## TiIrCu intermetallic (Cmcm)
r2SCAN meta-GGA results
mean atoms-in-molecules (AIM) charge on Ti: 1.55 e
mean atoms-in-molecules (AIM) charge on Ir: -1.52 e
mean atoms-in-molecules (AIM) charge on Cu: -0.03 e

## MnCuZn2 (P4/mmm)
r2SCAN meta-GGA results
mean atoms-in-molecules (AIM) charge on Mn: 0.43 e
mean atoms-in-molecules (AIM) charge on Cu: -0.19 e
mean atoms-in-molecules (AIM) charge on Zn: -0.12 e

## Y2Rh intermetallic (Pnma)
r2SCAN meta-GGA results
mean atoms-in-molecules (AIM) charge on Y: 1.37 e
mean atoms-in-molecules (AIM) charge on Rh: -2.75 e

## IrLaAsO (P4/nmm)
r2SCAN meta-GGA results
mean atoms-in-molecules (AIM) charge on La: 1.99 e
mean atoms-in-molecules (AIM) charge on Ir: -0.48 e
mean atoms-in-molecules (AIM) charge on As: -0.16 e
mean atoms-in-molecules (AIM) charge on O: -1.35 e